Simulation summary

Compound, System, Method, Result
RuO(C2H4)F3 adsorbed on Ru(0001), -, rev-vdW-DF2, d(Ru–C) in the adsorbate 2.11 Å; d(C–C) in the adsorbate 1.52 Å; d_max(Ru-F) within the adsorbate 2.35 Å; d(Ru–O) in the adsorbate 2.10 Å
Ru(Me-amd)(CO) adsorbed on Ru/Si-terminated CsCl-type RuSi(110), "Me-amd: N,N'-dimethylacetamidinate", rev-vdW-DF2, d(Ru–C) in the adsorbate 1.87 Å; d(C–O) in the adsorbate 1.17 Å